{"formula": "BiTa3O9", "sg": "P21/m", "case": "(001) surface, ending in 2 O over Bi", "xc": "r2SCAN", "E_surf [J m⁻²]": 1.01}
{"formula": "C14H8AgN5", "sg": "C2/c", "case": "(110) surface, ending in Ag over N, H and N", "xc": "r2SCAN+rVV10", "E_surf [J m⁻²]": 0.26}
{"formula": "Ruddlesden-Popper F7K3Zn2", "case": "(001) slab, F-terminated, with K beneath", "xc": "r2SCAN", "E_surf [J m⁻²]": 0.23}
{"formula": "BiMgVO5", "sg": "P21/c", "case": "(10-2) surface, ending in half a plane of O over half a plane of O and Mg", "xc": "r2SCAN", "E_surf [J m⁻²]": 0.71}
{"formula": "La7Mo7O30", "sg": "R-3", "case": "(11-20) surface, ending in O over O and La", "xc": "r2SCAN+U", "E_surf [J m⁻²]": 0.47}
{"formula": "PtRh2Ti3", "sg": "Cmmm, orthorhombic", "case": "(131) slab, PtRh2Ti3-terminated, with PtRh2Ti3 beneath", "xc": "r2SCAN", "E_surf [J m⁻²]": 1.78}
{"formula": "GaO3V", "sg": "P63/mmc, hexagonal", "case": "(10-10) slab, GaO2-terminated, with V2O2 beneath", "xc": "r2SCAN+U", "E_surf [J m⁻²]": 1.14}
{"formula": "DyNi2P2", "sg": "I4/mmm, tetragonal", "case": "(103) slab, Ni-terminated, with P beneath", "xc": "r2SCAN", "E_surf [J m⁻²]": 1.11}
{"formula": "gadolinium aluminate (GdAlO3)", "sg": "R-3c, rhombohedral", "case": "(10-14) slab, O-terminated, with GdAlO beneath", "xc": "r2SCAN", "E_surf [J m⁻²]": 1.55}
{"formula": "A15 Mo3Sn", "sg": "Pm-3n, cubic", "case": "(110) slab, terminated by half a layer of Sn, with Mo beneath", "xc": "r2SCAN", "E_surf [J m⁻²]": 2.35}
{"formula": "cadmium sulfide (CdS)", "sg": "P63mc, hexagonal", "case": "(11-20) slab, CdS-terminated, with CdS beneath", "xc": "r2SCAN+rVV10", "E_surf [J m⁻²]": 0.56}
{"formula": "Sn3Ge", "sg": "P-4m2", "case": "(100) surface, ending in half a plane of SnGe over 2 Sn", "xc": "r2SCAN", "E_surf [J m⁻²]": 0.85}
{"formula": "LiHSO4", "sg": "P21/c", "case": "(010) surface, ending in LiO over O", "xc": "r2SCAN+rVV10", "E_surf [J m⁻²]": 0.52}
{"formula": "B6BiFeO18Sr6", "sg": "R-3, rhombohedral", "case": "(31-42) slab, terminated by 2 O, with O beneath", "xc": "r2SCAN+U", "E_surf [J m⁻²]": 1.14}
{"formula": "BiIn3Te2", "sg": "I4/mmm, tetragonal", "case": "(110) slab, BiIn3Te2-terminated, with BiIn3Te2 beneath", "xc": "r2SCAN+rVV10", "E_surf [J m⁻²]": 0.40}
{"formula": "CuHg2GaTe4", "sg": "I-42m", "case": "(101) surface, ending in half a plane of Cu over Te", "xc": "r2SCAN+rVV10", "E_surf [J m⁻²]": 0.39}
{"formula": "Ba2O32Ta15", "sg": "R-3, rhombohedral", "case": "(01-12) slab, terminated by 2 O, with O beneath", "xc": "r2SCAN", "E_surf [J m⁻²]": 1.56}
{"formula": "Ruddlesden-Popper dicalcium manganate", "sg": "I41/acd, tetragonal", "case": "(101) slab, O-terminated, with CaO and Mn beneath", "xc": "r2SCAN+U", "E_surf [J m⁻²]": 1.35}
{"formula": "HfV2O6", "sg": "C2/m", "case": "(001) surface, ending in O over V", "xc": "r2SCAN+U", "E_surf [J m⁻²]": 0.66}
{"formula": "calcium magnesium orthosilicate olivine", "case": "(100) slab, Ca-terminated, with 2 O beneath", "xc": "r2SCAN", "E_surf [J m⁻²]": 1.18}
{"formula": "Ag3Ca4Sn", "sg": "R-3m, rhombohedral", "case": "(0001) slab, terminated by half a layer of Ag, with Ca, Ag, Ca and Sn beneath", "xc": "r2SCAN", "E_surf [J m⁻²]": 0.73}
{"formula": "HfNbGaC", "sg": "P-3m1", "case": "(10-10) surface, ending in Ga (out of HfNbGa) over HfNb (out of HfNbGa) and 2 C", "xc": "r2SCAN", "E_surf [J m⁻²]": 1.99}
{"formula": "IrLaO3", "sg": "Pnma, orthorhombic", "case": "(001) slab, terminated by 2 O, with O beneath", "xc": "r2SCAN", "E_surf [J m⁻²]": 1.60}
{"formula": "Ga", "sg": "Cmce", "case": "(100) surface, ending in Ga over Ga", "xc": "r2SCAN", "E_surf [J m⁻²]": 0.60, "observed": "Ga (Cmce): mean surface energy 0.767 J/m² (283 to 293 K)"}